Q: What does GGA-PBEsol give for Sr3RuFe2O9 (P4/mmm)?
A: The electronic DOS in a window of about ±0.4 eV centered on the Fermi energy is 0.414 states/eV per atom, the spin polarisation near the Fermi level is -14.82 % and the max. atomic spin moment ms is 2.859 μB.

Task: estimate the r²SCAN result for SrB6 (Pm-3m).
Answer: V/N 10.5 Å3/atom